Sc$_4$Pt$_3$In (space group P4/mmm, #123) was studied in DFT-r2SCAN, where its wavelength of the dip in reflectivity equals 450 nm and its reflectance R(λ$_{dip}$) equals 27 %. Within r2SCAN+rVV10, SnTa$_3$Te$_6$ (space group P6$_3$/mcm, #193) is found to have a wavelength of the dip in reflectivity of 400 nm and a reflectance R(λ$_{dip}$) of 36 %. Within DFT-r2SCAN, Fe$_3$Co (space group P4/nmm, #129) is found to have a wavelength of the dip in reflectivity of 490 nm and a reflectance R(λ$_{dip}$) of 51 %. Within r2SCAN+rVV10, La$_4$Bi$_2$SbP (space group P2/m, #10) is found to have a wavelength of the dip in reflectivity of 610 nm and a reflectance R(λ$_{dip}$) of 32 %.